Task: estimate the GGA-PBEsol result for a Si-for-Al substitution (6-fold site) in intermetallic Ba3Mg2Al7 (#166) (1 in 28).
Answer: density of states within about 0.4 eV of the Fermi level 0.455 states/eV per atom

Q: What does HSE06 give for a P-for-N substitution (next to 3 Hf and 3 V) in HfV3Ga2N2 (hafnium vanadium gallium nitride) (#156) (1 in 8)?
A: The density of states within about 0.4 eV of the Fermi level is 0.312 states/eV per atom.

Task: estimate the LDA result for intermetallic Rh3Cu3Ni2 (#38).
Answer: density of states within about 0.4 eV of the Fermi level 1.491 states/eV per atom and largest spin moment on one atom 0.001 μB

Task: estimate the GGA-PBEsol result for La3Pt3Ge (P-1).
Answer: density of states within about 0.4 eV of the Fermi level 0.744 states/eV per atom

Task: estimate the HSE06 result for a neutral Hf vacancy in Hf3PtAl3Ge2 (P31m) (27-atom cell).
Answer: density of states within about 0.4 eV of the Fermi level 0.413 states/eV per atom

Q: What does r²SCAN give for intermetallic W2IrRh (#139)?
A: The density of states within about 0.4 eV of the Fermi level is 0.455 states/eV per atom.

Task: estimate the LDA result for In substituting for Ga in Mg5GaSn (P4/mmm) (1 in 8) (remark: doubtful).
Answer: density of states within about 0.4 eV of the Fermi level 0.284 states/eV per atom

Q: What does PBEsol+SOC give for intermetallic CeCd3 (#139)?
A: The density of states within about 0.4 eV of the Fermi level is 2.139 states/eV per atom, the largest spin moment on one atom is 0.693 μB and the largest orbital moment on one atom, in size is 0.784 μB.

Task: estimate the GGA-PBEsol result for intermetallic Ni4RhAl5 (#123).
Answer: density of states within about 0.4 eV of the Fermi level 0.415 states/eV per atom

Q: What does BLYP give for a Hf-for-Ti substitution in intermetallic TiAu2 (#139) (1 in 9)?
A: The density of states within about 0.4 eV of the Fermi level is 0.665 states/eV per atom, the spin polarisation near the Fermi level is 30.56 %, the net spin moment of the cell is 3.69 μB and the largest spin moment on one atom is 0.465 μB.

Task: estimate the AM05 result for a neutral Al-on-Hf antisite defect (site 2 of 5) in intermetallic Hf12ZrAl3 (#123) (32-atom cell).
Answer: density of states within about 0.4 eV of the Fermi level 1.008 states/eV per atom

Q: What does vdW-DF-cx give for a Mo-for-vanadium substitution in A15 V3Sn (1 in 24)?
A: The density of states within about 0.4 eV of the Fermi level is 1.320 states/eV per atom.

Q: What does r²SCAN give for intermetallic LuCr4Al8 (#139) (remark: doubtful: the cells may be in different spin or electronic states, so their differences needn't come from the stated change)?
A: The density of states within about 0.4 eV of the Fermi level is 0.532 states/eV per atom, the spin polarisation near the Fermi level is -12.19 % and the largest spin moment on one atom is 1.075 μB.

Q: What does optB86b-vdW give for a neutral missing Ag atom in intermetallic Pd3AgCu2 (#123) (24-atom cell) (remark: doubtful)?
A: The density of states within about 0.4 eV of the Fermi level is 1.213 states/eV per atom.

Task: estimate the vdW-DF3-opt2 result for Ba10Bi4O3 (barium bismuth oxide) (#139).
Answer: density of states within about 0.4 eV of the Fermi level 0.506 states/eV per atom

Q: What does LDA give for neutral interstitial Pd in YPd2Si (yttrium palladium silicide) (#194) (32-atom cell)?
A: The density of states within about 0.4 eV of the Fermi level is 0.526 states/eV per atom.